| Formula | Space group | Case | measured | Functional | Remark | Result |
|---|---|---|---|---|---|---|
| Pb2CGe | R3m | - | - | PET-MAD-S 1.6 (machine-learned potential) | - | E_form 0.97 eV/atom |
| hcp Al | P63/mmc | (0001) surface, 4.7 Å film | Al (Fm-3m): mean surface energy = 1.1 J/m² (300 K, approximate) | WC | - | surface energy per unit area 0.85 J/m² |
| Ag2As2S3Te2Se | Cm | - | - | DFT (r2SCAN) | - | DOS near EF (about ±0.4 eV) 0.161 states/eV per atom |
| H2Zn4AsPO10 | P1, No. 1 | - | - | DFT-PBEsol | - | average volume per atom 11.2 Å^3/atom |
| HfTiS2Se2 | Pm, No. 6 | atomically thin sheet, 1 layer thick | - | DFT-PBE | - | EA 5.45 eV |
| In3Al2PAs4 (11-20) | R3m, No. 160 | t_film = 6.3 Å | - | SCAN | - | EA 4.67 eV |
| TaVRu2 (110) | P4/mmm, No. 123 | t_film = 10.3 Å | - | WC | doubtful: it includes the strain energy of another functional's geometry | surface energy per unit area 2.90 J/m² |
| Sc2InN3 (110) | I4/mmm, No. 139 | t_film = 6.7 Å | - | DFT-PBE | - | EA 2.82 eV |
| Ni2In3 (0001) | P-3m1, No. 164 | t_film = 5.3 Å | - | DFT-PBE | - | work function Φ 4.12 eV |
| Pb3SnTeS3 | P4/mmm, No. 123 | - | - | MACE-MPA-0 (machine-learned potential) | - | E_form -0.45 eV/atom |
| NbWS4 | P-6m2, No. 187 | neutral vacant Nb site, 24 atoms/cell | - | GFN1-xTB (tight binding) | - | DOS near EF (about ±0.4 eV) 0.491 states/eV per atom |
| WMo3S3Se5 | P3m1, No. 156 | neutral S-on-Se antisite (site 5 of 5), 36 atoms/cell | - | HSE06@PBE | - | calculated width of the largest electronic gap close to EF 0.913 eV; calculated E_LUMO − E_HOMO 0.913 eV |
| Hf2PSe2Cl | - | atomically thin sheet | - | DFT-PBE | - | EA 5.16 eV |
| YScGaN3 | P3m1, No. 156 | Cd substitutional on Ga, 1/4 substitution | - | MACE-MPA-0 (machine-learned potential) | - | substitutional energy 1.76 eV |
| InAl2N3 (11-20) | P3m1, No. 156 | t_film = 9.8 Å | - | HSE06@PBE | - | ionization energy 6.02 eV |
| Co2NiAl (100) | I4/mmm, No. 139 | t_film = 3.6 Å | - | DFT-PBE | - | work function Φ 4.47 eV |
| TaNbC2 | P-6m2 | (11-20) surface, 7.4 Å film | - | DFT-PBEsol | doubtful: it includes the strain energy of another functional's geometry | surface energy per unit area 2.52 J/m² |
| SiC | P3m1 | (11-20) surface, 4.6 Å film | SiC (hexagonal, P63mc): mean surface energy = 3 J/m² | DFT-PBEsol | doubtful: it includes the strain energy of another functional's geometry | surface energy per unit area 2.72 J/m² |
| MgFeF4 (010) | Cmmm, No. 65 | t_film = 10.2 Å | - | DFT-PBEsol | - | calculated band-gap energy 0.00 eV |
| GaP | - | (11-20) film, about 8 Å thick | - | HSE06@PBE | - | ionization energy 5.97 eV |
| InAlN2 (11-20) | P3m1, No. 156 | t_film = 5.0 Å | - | DFT-PBEsol | - | EA 4.46 eV |
| RuCu2Al6 | P-3m1, No. 164 | Pd substitutional on Cu, 1/8 substitution | - | revTPSS | - | DOS near EF (about ±0.4 eV) 0.383 states/eV per atom |
| MgZnGeSiN4 | P1, No. 1 | - | - | DFT-PBEsol | - | harmonic mean of the directional hole effective masses 1.339 m_0; ΔH_mix relative to Zn2GeSiN4 (P21) and Mg2GeSiN4 (P21) -2.635 meV atom⁻¹ |
| InGaSeTe | P3m1, No. 156 | atomically thin sheet, 1 layer thick | - | DFT (LDA) | - | E_form -0.36 eV/atom |
| TaSnS4 | P2/m, No. 10 | atomically thin sheet, 1 layer thick | - | PBE+D3(BJ) | - | energy of cleavage 0.40 J/m² |
| InSbSe2Te | - | Sn substituting for Sb in a sheet, 14.3% Sn | - | HSEsol | doubtful: the step to a band edge, which was taken from another method's bands, may not hold here | ionization energy 5.70 eV |
| SrCaCl4 | R-3m | - | - | MACE-MPA-0 (machine-learned potential) | - | C44 21.14 GPa |
| Pd4Si3Ge | Pm | - | - | DFT-PBEsol | - | DOS near EF (about ±0.4 eV) 0.263 states/eV per atom; ΔH_mix relative to PdGe (Pnma) and PdSi (Pnma) 4.196 meV atom⁻¹ |
| GaAlP2 | P3m1, No. 156 | neutral vacant P site (next to 1 Al and 3 Ga), 36 atoms/cell | - | PBE0 | doubtful | M_tot per cell 1 μB |
| V2Mn | P-3m1 | (0001) surface, 13.0 Å film | - | DFT-PBE | doubtful | work function Φ 3.72 eV |
| CaAl2PbSi (11-20) | P3m1, No. 156 | t_film = 4.3 Å | - | DFT-PBE | - | ionization energy 4.27 eV |
| SnGe | P-3m1, No. 164 | P substitutional on Ge, 1/18 substitution | - | DFT (r2SCAN) | - | substitutional energy 0.57 eV |